Simulation summary

| Compound | Space group | Method | Mean density of states in a window of roughly ±0.4 eV centred on E_F [states/eV per atom] |
|---|---|---|---|
| Sc6Zn4CdSi | Cmmm | HSE | 0.490 |
| ZrTiVN₄ (zirconium titanium vanadium nitride) | Cmc2₁ | DFT-LDA | 0.325 |